First-principles data

r²SCAN run on Ag5Cd2O6 [No. 162] finished: calculated electronic band gap = 0.00 eV
r²SCAN run on chalcopyrite CdSiP2 finished: ε∞ (r2SCAN) = 9.58
r2SCAN+rVV10 run on Rb5Sb4 [C2/m] finished: E_form = -0.57 eV/atom
r²SCAN run on LaThPS3 [No. 11] finished: volume per atom = 22.6 Å3/atom
r2SCAN+rVV10 run on BaMgSiS4 [No. 40] finished: volumetric mass density = 2.98 g/cm^3, energy relative to competing phases = 23 meV atom⁻¹, cohesive energy (E_coh) = 4.63 eV/atom
PBE run on AgBrCl4 [No. 49] finished: volumetric mass density = 2.07 g/cm^3, energy relative to competing phases = 37 meV atom⁻¹, cohesive energy (E_coh) = 1.79 eV/atom
PBE run on Cs4Ba2As2Te [No. 139] finished: E_form = -0.84 eV/atom
r²SCAN run on KNaCaBr4 [No. 74] finished: volumetric mass density = 2.74 g/cm^3, energy relative to competing phases = 53 meV atom⁻¹, cohesive energy (E_coh) = 3.37 eV/atom